crystal	space group	functional	result
LaY3Ag2	No. 123	PBEsol	electronic DOS in a window of about ±0.4 eV centered on the Fermi energy 1.103 states/eV per atom; polycrystalline shear modulus in the Voigt-Reuss-Hill approximation 26.72 GPa; Young's modulus (Voigt–Reuss–Hill average) 68.08 GPa; elastic tensor component C11 82.16 GPa; elastic tensor component C12 37.33 GPa; elastic tensor component C13 37.27 GPa
FeCuGe4	No. 69	MS-PBEl	electronic DOS in a window of about ±0.4 eV centered on the Fermi energy 0.373 states/eV per atom